Calculated properties

At the r2SCAN+rVV10 level, a Ta(110) coating on orthorhombic perovskite-type CaTiO$_{3}$(100) shows a vertical distance across the interface of 1.30 Å.
At the r2SCAN+rVV10 level, Nb(110) on HfO2(101) (tetragonal zirconia structure) shows a vertical distance across the interface of 1.38 Å.
According to r2SCAN+rVV10, a Ta(110) coating on ZrO$_{2}$(−111) (baddeleyite type) has a vertical distance across the interface of 1.41 Å.
At the r2SCAN+rVV10 level, TiAl(101) on TiO2-ended BaTiO3(001) (cubic perovskite structure) shows a vertical distance across the interface of 1.22 Å.